First-principles data

formula	space group	functional	remark	electron effective mass [m_e]
Ca4O3F2	C2/m	r2SCAN+D4	-	0.56
Na2AlF5 (sodium aluminum fluoride)	P4/mmm	DFT-PBEsol	-	0.59
Cl5ISnZr	P1	DFT-PBEsol	doubtful	0.77
BGa2P3	Cmc21	PBEsol+D3	-	0.30
F2HK3	P-3m1	DFT-PBEsol	-	0.55
BeCdSnSiP4	I-4	r2SCAN+D3(BJ)	-	0.30
GeO4Zr	Cmmm	rSCAN	-	0.40
BaSrCa2O4 (barium strontium calcium oxide)	P4/mmm	AM05	-	0.55
Cs2CaICl3	Immm	DFT-PBEsol	-	0.42
BiLaO2Te	I4mm	DFT (LDA)	-	0.17
Cd4MgS4Se	R3m	DFT-PBEsol	-	0.12
AlBeN2PSi	Cc	hybrid DFT (HSE06)	-	0.54
AlGa3TiO8 (aluminum gallium titanium oxide)	Cm	DFT (LDA)	doubtful	1.20
CsRbCaCl4 (cesium rubidium calcium chloride)	I4mm	TASK	doubtful	0.89
BaBrNSr	R3m	DFT (LDA)	-	0.62
CaPb2Br6 (calcium lead bromide)	C2/m	r2SCAN+rVV10	-	0.55
InAl4BiSb4 (indium aluminum bismuth antimonide)	Cm	DFT-PBEsol	-	0.05
Ba3MgO4 (barium magnesium oxide)	Pmmm	mBEEF	doubtful	0.61
GeHfO8Sn2	Immm	DFT (LDA)	-	0.25
Be2ZnSSe2	Cmc21	DFT-PBEsol	-	0.42
Ag2CuAsS4	I-4	DFT (r2SCAN)	-	0.13
Be3Cd2S3Se2	Imm2	DFT-PBEsol	-	0.21
KCa2InCl6	R3	DFT-PBEsol	-	0.73
In3GaP3Sb	R3m	r2SCAN+SOC	doubtful: the gap is so narrow that the bands may be inverted	0.05
Ba2CaPbTe4 (barium calcium lead telluride)	P2/m	rSCAN	doubtful	0.41
BaGe2O3	Imma	LAK	-	0.42
GaGe2In2S6Sc	C2	hybrid DFT (HSE06)	doubtful	0.21
Ag2GeO3	Cc	TASK	-	0.43
Al4BN5	R3m	DFT-PBEsol	-	0.38
Bi2GeRb4Sb2Sn3	Cm	HISS	-	0.09
CSSc2	R3m	TASK	-	0.35
Al7AsN2P4	R3m	hybrid DFT (HSE06)	-	0.20